Within HSE, RaMnO3 in P63/mmc, hexagonal is found to have a computed min. direct gap of 3.95 eV and a computed band gap with SOC of 3.95 eV. Within HSE, 27H-SiC is found to have a computed min. direct gap of 4.08 eV and a computed band gap with SOC of 2.85 eV. Measurements on SiC (3C, F-43m) find a smallest direct gap of 6.0 eV (298 K). Measurements on SiC (4H, P63mc) find a band gap of 3.26 eV (indirect). CuCr(PO4)2 in P21/m was studied in HSE, where its computed min. direct gap equals 0.65 eV. Pu(OH)2Br in P21/m, monoclinic was studied in r²SCAN, where its computed min. direct gap equals 0.79 eV and its computed band gap with SOC equals 0.54 eV. Within r²SCAN, Fr2DyAgF6 in Fm-3m, cubic (remark: 4f levels left out) is found to have a computed min. direct gap of 3.95 eV, a computed band gap with SOC of 3.62 eV and a computed Eg^dir (with SOC) of 3.86 eV. Within HSE, Ca(PF6)F in P-1, triclinic is found to have a computed min. direct gap of 9.77 eV and a computed band gap with SOC of 9.77 eV. Fe2(CO3)3 in R3, rhombohedral was studied in HSE, where its computed min. direct gap equals 3.47 eV. Within HSE, BaAg2MnV2O8 in P-3, trigonal is found to have a computed min. direct gap of 3.58 eV.